DFT results

triclinic Tl₂Ba₂GeSe₅ (P1̄); r2SCAN; E_f -1.25 eV per atom
rhombohedral Bi₃ScIr₄O₁₄ (R3̄m); r2SCAN; E_f -1.39 eV per atom